r2SCAN run on RbK3Zn2As2H2 (space group No. 6), uniaxial strain ε = -1.2% along [001] finished: longest distance from As to its first shell of neighbours = 2.413 Å, mean transverse strain = 0.247 %
BEEF-vdW run on Y2CuZnAs2O2 (space group No. 115) finished: formation energy = -1.8 eV per atom